Q: What does PBE give for cubic W6PtAl (Pm-3)?
A: The calculated bandgap is 0.00 eV.